Computed values

Crystal	Symmetry	System	Functional	Remark	Result
amorphous In-Ga-Zn oxide (In:Ga:Zn = 4:2:3)	-	In atom (bonded to 5 O; 3.80 Å from the defect) at interstitial H (charge -1; as a hydroxyl; nearest metals Zn at 2.4 Å, Zn at 2.4 Å, Ga at 2.5 Å, Zn at 2.6 Å and Ga at 2.8 Å)	r2SCAN meta-GGA	not checked against measurements; a learned potential made the glass; it may ionize in a larger cell; metals trap two of the electrons, and in HSE06 such forms are almost never as stable as charge +1; without the cell's charged background, about 0.2 eV higher per unit of positive charge; with the core hole its sign may differ	initial-state In 1s binding-energy shift (relative to its element's mean in the defect-free film) 0.07 eV; initial-state In 1s binding-energy shift (relative to the same atom without the defect) -0.10 eV
the reaction NCHCHN* → CHCHN* + N* on Al/Ni-terminated NiAl(110)	-	-	RPBE//rev-vdW-DF2	-	activation barrier from the adsorbed reactant 1.95 eV
CH2CC* → CHCC* + H* on Ru(0001)	-	-	rev-vdW-DF2	not checked against measurements	reaction energy (each species adsorbed separately) -0.01 eV
wurtzite CoO(0001) with 5.7 bridging OH per nm² (a model of native cobalt oxide)	-	bis(ethylcyclopentadienyl)ruthenium adsorbed on a full inhibitor layer of butanethiol (bound by BuSH + OH* → C4H9S* + H2O; 5.7 per nm²), less one molecule per cell,, lateral cell area 1.40 nm², under 10 Pa of gas	transition-state theory on HSE06-D3(BJ)//r2SCAN+rVV10	not checked against measurements; with estimated vibrations	log10 of the equilibrium fractional coverage by the intact molecule, ignoring reactions (250 °C) -9.6
O vacancy near the interface between amorphous HfO2 and monolayer WS2, HfO2 on top	-	distance to interface 1 = 5.2 Å, in a-HfO2, Hf coordination number 4	HSE06+D3(BJ)	one site in one model	net spin moment (charge state 0) 0.00 μB; shortest distance across the vacancy, Hf-Hf (charge state 0) 3.21 Å
α-cristobalite SiO2(101) with 4.9 × 10¹⁴ F atoms per cm²	-	reaction Si* + F* + CH3COOH(g) → Si(CH3COO)* + HF(g) at a top Si atom (originally bonded to 3 O and 1 F), 1.63 nm² slab cell	r2SCAN+rVV10	not checked against measurements	reaction energy of the ligand's uptake 0.49 eV
face-centered cubic random alloy of composition Au0.5Pd0.5	-	-	r2SCAN meta-GGA	-	mean Bader charge of Au -0.05 e; mean Bader charge of Pd 0.05 e
rutile MgF2	No. 136	O interstitial	r2SCAN with HSE06 band edges	a lower state may be missing; the host's gap may be too narrow	transition level above valence band (+1/0) 1.61 eV; transition level below conduction band (+1/0) 7.85 eV; transition level above valence band (0/-1) 4.67 eV; transition level below conduction band (0/-1) 4.80 eV
Si28B6P4O75 model of BPSG with three B and two P for every 14 Si	-	reaction B-O + HF → B-F + H-O of one molecule with one B-O bond, one reaction site chosen for a low transition state: 1.36 Å bond, attacked B 3-fold coordinated by O, leaving O linked to 1 B and 1 Si at 139° from the bond	rev-vdW-DF2 on r2SCAN+rVV10 geometries	not checked against measurements; the glass is a bond-switching model	energy of the molecule beside the bond before it reacts (relative to the free gas and the empty glass) -0.35 eV
O vacancy near the interface of Hf0.5Zr0.5O2/SiO2 on the (001) surface of Si	-	2.8 Å into the amorphous Hf0.5Zr0.5O2 from interface 3, the second interface of SiO2 with Hf0.5Zr0.5O2, at a site bonded to 1 Hf + 3 Zr	TASK	one site in one model; shallow levels aren't counted; the defect moves or rebonds away from this site; a lower structure may be missing	stable charge with the Fermi level at the VBM of Si 2 e; stable charge with the Fermi level at the CBM of Si 0.00 e
the product complex of the gas-phase oxygen transfer CoCp(CO) + N2O → CoOCp(CO) + N2	-	triplet	ωB97X-D3(BJ)	-	N-O distance (bond that the reaction breaks) 3.24 Å; N-O Mayer bond order (bond that the reaction breaks) 0.00; Co-O distance (bond that the reaction forms) 1.66 Å; Co-O Mayer bond order (bond that the reaction forms) 1.43
amorphous Si3N4 with 4.3 NH2 and 4.3 NH per nm²	-	(cyclopentadienyl)tris(dimethylamido)hafnium adsorbed, 1.16 nm² cell	ωB97M-V//r2SCAN+rVV10	not checked against measurements; a lower, reacted state exists; one patch of a glass that a learned potential made; the slab has a lower form	molecular adsorption energy (negative if bound) -1.21 eV
Si(110) with top-site H termination (one H per top Si atom) and 9.6 Cl per nm² substituted for H	-	reaction H(surface) + HCl(g) → Cl(surface) + H2(g), 1.25 nm² slab cell	RPBE//r2SCAN+rVV10	r2SCAN+rVV10 missed its lab check on metals	mean reaction energy (from zero up to this coverage) -0.26 eV; mean reaction energy (from 7.2 per nm² up to this coverage) 0.13 eV
gaseous RuCl3Br⁻	-	quartet, anion of: bromotrichlororuthenium	PBE0-D3(BJ)//ωB97X-D3(BJ)	-	electronic energy of the sextet relative to the quartet 0.13 eV; electronic energy of the doublet relative to the quartet 0.48 eV
gaseous ZrCl(OMe)	-	name: chloro(methoxo)zirconium	CCSD(T)//ωB97X-D3(BJ)	not checked against measurements	anion vertical detachment energy 1.20 eV
C2H6 adsorbed on the Hf/N termination of HfN(100)	-	-	rev-vdW-DF2	the program warned about an electronic state	longest C-H bond length within the adsorbate 1.11 Å; C-C bond length within the adsorbate 1.53 Å
HfCl4 on chlorinated rutile TiO2(110) (2.6 terminal Cl and 2.6 bridging Cl per nm²)	-	molecular adsorption, coverage 0.87 nm⁻²	RPA+rSE@PBEsol//r2SCAN+rVV10	not checked against measurements; probably bound too strongly, as single excitations are large; depends on the slab's thickness	adsorption energy (negative if bound) -1.60 eV
cyclic CH2CH2CH2CHCHCH adsorbed on the Ni(111) surface	-	-	r2SCAN+rVV10//rev-vdW-DF2	the same calculation in rev-vdW-DF2 missed its lab check	formation energy (against CH4(g) and H2(g)) 4.88 eV
fcc Al	-	migration of the Ag_Al–Va_Al pair, path: the lowest for long-range travel	DFT (PBEsol)	this method missed its lab check	lowest principal value of the saddle's elastic dipole less the ground state's orientation average (positive if it expands the crystal) -0.2 eV; middle principal value of the saddle's elastic dipole less the ground state's orientation average (positive if it expands the crystal) 0.8 eV; highest principal value of the saddle's elastic dipole less the ground state's orientation average (positive if it expands the crystal) 4.6 eV
gaseous Ge(O)Me⁻	-	singlet, anion of: methyloxogermanium	ωB97X-D3(BJ)	-	Ge-O distance 1.688 Å; Ge-C distance 2.069 Å; C-Ge-O angle 104 degrees
OSG (SiCOH) with one methyl group per Si atom (modeled as Si22C22O33H66)	-	reaction Si-O + H2O → Si-OH + H-O of one molecule with one Si-O bond, single typical site: bond length 1.63 Å, Si under attack with 3 O and 1 C neighbors, departing O with 2 Si neighbors and a bond angle of 148°	r2SCAN on r2SCAN+rVV10 geometries	not checked against measurements; the glass is a bond-switching model	energy of the molecule beside the bond before it reacts (relative to the free gas and the empty glass) -0.13 eV
amorphous indium gallium zinc oxide with an atomic ratio of In:Ga:Zn = 2:1:1	-	In atom (bonded to 6 O; 2.22 Å from the defect) at an O vacancy (charge +2; the missing O was bonded to 3 In and 1 Zn; nearest metals In at 2.2 Å, In at 2.2 Å, In at 2.4 Å, Zn at 2.9 Å and In at 3.6 Å)	r2SCAN meta-GGA	such values missed their lab check, which had only other elements; a learned potential made the glass; includes a lasting rearrangement of the glass	quadrupole coupling C_Q of ¹¹⁵In -151 MHz; field-gradient asymmetry η 0.85
Sn⁺ + I + 2e⁻ channel of gas-phase SnI electron ionization	-	-	B2GP-PLYP-D3(BJ)//ωB97X-D3(BJ)	not checked against measurements	thermochemical threshold energy at 0 K 9.89 eV
a free-standing (100) film of 8 cation layers cut from rock salt (Fm-3m) MgO	-	2×2 cell, with 1 × (3 O replaced by 2 N) on each face per 35 Å² cell	r2SCAN+rVV10	not checked against measurements	surface energy (mean of both faces, relative to the crystal and free NH3 and H2O at 0 K) 5.50 J/m²; energy relative to the bulk rock salt (Fm-3m) phase and free NH3 and H2O at 0 K 752.5 meV per cation; energy change from the bare film (per 3 O replaced by 2 N, taking up NH3 and giving off H2O, negative if favorable) 9.230 eV; magnitude of the difference between its faces' vacuum levels 0.01 eV; change in ionisation energy from the bare film (from the bulk band edge, mean of both faces) 1.15 eV
one Ni solute atom at a substitutional site 4.0 Å under the FM Co(0001) surface	-	-	RPBE on rescaled rev-vdW-DF2 geometries	the same calculation in rev-vdW-DF2 missed its lab check on pure metals	substitution energy (Ni taken from ferromagnetic solid Ni, Co returned to ferromagnetic solid Co) -0.04 eV
[Ca(C4H4O6)(H2O)5] species in an aqueous medium	-	dodecahedral, singlet, ligand bound by 2 alcohol OH and 1 carboxyl O, protonated at coordinated alcohol O ×2; ligand, in any protonation state: L-tartrate	ωB97M-V/SMD//B3LYP-D4 with no outer waters	-	HOMO energy -9.709 eV; LUMO energy (may be a diffuse state) 0.469 eV; continuum solvation energy -341.9 kJ/mol; dipole moment 28.54 D
α-MoSi2	-	Ta-for-Mo substitution	DFT (PBEsol)	not checked against measurements	lowest principal value of the elastic dipole (positive if it expands the crystal) 2.9 eV; middle principal value of the elastic dipole (positive if it expands the crystal) 2.9 eV; highest principal value of the elastic dipole (positive if it expands the crystal) 7.0 eV
hydrogen interstitial (H_i) in low-density amorphous InGaZnO4, density 5.53 g/cc	-	charge +1, hydroxyl O bonded to Ga at 2.12 Å and In at 2.23 and 2.27 Å, next O at 2.44 Å from H	r2SCAN meta-GGA	a learned potential made the glass; this method's wavenumbers just missed their lab check	harmonic O-H stretch wavenumber 3779 cm-1; O-H bond length 0.964 Å; Bader charge of H 0.59 e
amorphous indium gallium zinc oxide with an atomic ratio of In:Ga:Zn = 2:1:3	-	Zn atom (bonded to 4 O; to 5 O without the defect; 3.03 Å from the defect) at an O vacancy holding two H (charge 0; as two H on metals; the missing O was bonded to 1 In and 2 Zn; nearest metals Zn at 2.2 Å, In at 2.2 Å, Zn at 2.4 Å, In at 2.9 Å and Zn at 3.2 Å)	r2SCAN meta-GGA	such values missed their lab check; a learned potential made the glass	quadrupole coupling C_Q of ⁶⁷Zn -14.0 MHz; field-gradient asymmetry η 0.70
wurtzite ZnO with Mg on 16.7% of the cation sites	-	(0001) film at +3% biaxial strain, one quasi-random Zn40Mg8O48 cell	r2SCAN+rVV10	-	effective coordination number of Zn 4.0; mean bond length of Zn 1.989 Å; effective coordination number of Mg 4.0; mean bond length of Mg 1.983 Å; effective coordination number of O 4.0; mean bond length of O 1.988 Å
Si2N2O	No. 36	vacant O site adjacent to the H interstitial, charge -2, spin 1/2, about C1 symmetry, nucleus: Si with 1 O at 1.64 Å and 3 N at 1.70 to 1.74 Å, 4.66 Å from the atom with the most spin	HSE06 hybrid DFT	the isotropic part lacks core polarization	isotropic ²⁹Si hyperfine coupling a -26.4 MHz; axial ²⁹Si hyperfine coupling b (A∥ = a + 2b) -1.79 MHz
gaseous MoSCl	-	name: chlorosulfidomolybdenum	ωB97M-V//ωB97X-D3(BJ)	-	Mo 4d share of the orbital emptied by vertical ionization 39 %; Mo 5s share of the orbital emptied by vertical ionization 32 %; S 3p share of the orbital emptied by vertical ionization 21 %; share of the orbital emptied by vertical ionization that lies outside the free atoms' occupied shells 5 %; root-mean-square radius of the orbital emptied by vertical ionization 1.7 Å